First-principles data

When selenium-site gold (AuSe) in β-InSe (P6$_3$/mmc) (1 in 16) is calculated with HSE06+D3(BJ) (remark: doubtful: it includes the strain energy of another functional's geometry), the energy of substitution is 2.7 eV.
We ran optB88-vdW on hafnium-site zirconium (ZrHf) in tetragonal Hf$_4$Ir$_3$Cu (I4/mmm) (25% Zr) and found that its DOS within ~0.4 eV of E$_F$ is 0.607 states/eV per atom.
When a neutral missing aluminum atom (VAl) in tetragonal Ti$_2$IrRhNi$_2$Al$_2$ (P$\bar{4}$m2) (32-atom cell, from the pure elements) is calculated with HSE06 (remark: doubtful: it includes the strain energy of another functional's geometry), the E$_{form}$ is 3.2 eV.
When neutral sulfur on the tellurium site (STe) (site 2 of 2) in orthorhombic TeS (P2$_1$2$_1$2$_1$) (32-atom cell) is calculated with MN12-SX, the calculated max. energy gap near E$_F$ is 1.706 eV and the calculated electronic gap between occupied and empty levels is 1.706 eV.
When tin-site copper (CuSn) in 4H-SnS$_2$ (1 in 8) is calculated with rVV10, the energy of substitution is 2.3 eV.
We ran SCAN on neutral helium at an interstitial site (He$_{\mathrm{i}}$) in monoclinic Cd$_2$Sn$_2$AsSb$_3$ (C2) (32-atom cell, from the pure elements) (remark: doubtful: it includes the strain energy of another functional's geometry) and found that its E$_{form}$ is 0.4 eV.
When aluminum-site gallium (GaAl) in C11b Cr$_2$Al (1 in 9) is calculated with MACE-MPA-0 (machine-learned potential), the energy of substitution is 0.2 eV.
When S substituting for Se (site 1 of 4) in HfSn3Se8 (P-1) (1 in 16) is calculated with MS0 (remark: doubtful: it includes the strain energy of another functional's geometry), the energy of substitution is -0.4 eV.
When a neutral W-on-Ta antisite in TaW2Mo4 (I4mm) (35-atom cell) is calculated with r2SCAN, the average displacement of first-nearest-neighbor atoms away from the defect site is -0.020 angstrom and the maximum atomic displacement in the host lattice is 0.021 angstrom.
We ran MACE-MPA-0 (machine-learned potential) on Rh3Cu2Ag2 (Cmcm) and found that its formation energy is 0.1 eV per atom.
We ran r²SCAN+D3(BJ) on a neutral Sn vacancy (site 1 of 4) in Sn4S5Te3 (P3m1) (36-atom cell) and found that its average displacement of first-nearest-neighbor atoms away from the defect site is 0.718 angstrom and its maximum atomic displacement in the host lattice is 1.505 angstrom.
We ran r2SCAN on a (010) slab of orthorhombic Zr$_2$VCN$_2$ (Imm2) (9.0 Å film) and found that its DOS within ~0.2 eV of E$_F$ is 0.350 states/eV per atom.
We ran optPBE-vdW on a (001) slab of orthorhombic Ta$_6$Mo$_5$Co (Immm) (13.5 Å film) and found that its DOS within ~0.2 eV of E$_F$ is 0.851 states/eV per atom.
When a (100) slab of orthorhombic Tl$_2$TiO$_3$ (Pnma) (12.6 Å film) is calculated with HSE06, the IP is 5.6 eV.
When oxygen-site nitrogen (NO) (site 6 of 12) in γ-CuMoO$_4$ (P$\bar{1}$) (1 in 24) is calculated with SOGGA, the total spin magnetic moment of the cell is 3 μB and the highest spin moment of any atom is 0.567 μB.
When triclinic Hf$_2$VS$_3$Se$_3$ (P1) is calculated with PBEsol+DMFT, the max. long-lived d moment (PM state) is 1.190 μB and the maximum short-time (τ = 0) d-shell moment is 2.014 μB.